Calculated properties

β-aluminum titanate (under uniaxial strain of +1% in the [001] direction) was studied in r2SCAN, where its volume per atom equals 10.2 Å^3/atom.
In₂CuAuSe₄ (I4̄) was studied in PET-OMAD-S (machine-learned potential), where its volume per atom equals 25.6 Å^3/atom.